1. KEuAlNbO6 [P1, no. 1]: r2SCAN crystallographic density Dx 5.85 g cm⁻³, energy relative to competing phases 90 meV per atom, cohesive energy (E_coh) 5.95 eV per atom, total DOS at the Fermi energy 0.17 per eV per atom
2. GdYF6 [P21/m]: r2SCAN crystallographic density Dx 6.10 g cm⁻³, energy relative to competing phases 1 meV per atom, cohesive energy (E_coh) 6.12 eV per atom